{"formula": "Li3Mn2GeP", "sg": "P4mm", "xc": "PBE", "formation energy [eV/atom]": -0.31}
{"formula": "orthorhombic K2Mn3S4", "sg": "C222", "xc": "PBE", "formation energy [eV/atom]": -0.94}
{"formula": "orthorhombic KInBr2", "sg": "Cmcm", "xc": "r2SCAN+rVV10", "formation energy [eV/atom]": -1.34}
{"formula": "CrVMo2O6", "sg": "R3", "xc": "r2SCAN+U", "formation energy [eV/atom]": -2.17}
{"formula": "orthorhombic RbCrCl3", "sg": "Cmcm", "xc": "r2SCAN+U+rVV10", "formation energy [eV/atom]": -1.74}
{"formula": "triclinic RbCoI4", "sg": "P-1", "xc": "r2SCAN+U+rVV10", "formation energy [eV/atom]": -0.63}
{"formula": "Zr2TiTe2", "sg": "I4/mmm", "xc": "r2SCAN+D4", "formation energy [eV/atom]": -0.81}
{"formula": "CaBiF6", "sg": "R-3", "xc": "r2SCAN", "formation energy [eV/atom]": -2.91}
{"formula": "orthorhombic CsAsO3", "sg": "Pbcm", "xc": "r2SCAN", "formation energy [eV/atom]": -1.64}
{"formula": "tetragonal Ba2Mn2NiSb4", "sg": "P4mm", "xc": "PBE", "formation energy [eV/atom]": -0.49}
{"formula": "rhombohedral K3Li2Be6F17", "sg": "R3", "xc": "r2SCAN+rVV10", "formation energy [eV/atom]": -3.38}
{"formula": "NaFePd2", "sg": "Fm-3m", "xc": "r2SCAN", "formation energy [eV/atom]": 0.05}